Simulation summary

We ran r2SCAN+rVV10 on Cu2WTe4 (P-42c, #112) and found that its modulus of rigidity (G) is 18 GPa and its Young's modulus E is 45 GPa. When Cr2VMo2O12 (Pbcn, #60) is calculated with r2SCAN meta-GGA, the modulus of rigidity (G) is 39 GPa and the Young's modulus E is 89 GPa. We ran DFT (PBEsol) on hexagonal perovskite Ba3Fe2TeO9 and found that its modulus of rigidity (G) is 68 GPa and its Young's modulus E is 173 GPa. When CdInAlGeP4 (I-4, #82) is calculated with r2SCAN meta-GGA, the modulus of rigidity (G) is 41 GPa and the Young's modulus E is 105 GPa.